formula; space group; method; reflectance at 450 nm [%]; reflectance at 550 nm [%]; reflectance at 633 nm [%]; reflectance at 650 nm [%]
LaZrZn4; P6/mmm; r2SCAN; 50; 52; 50; 50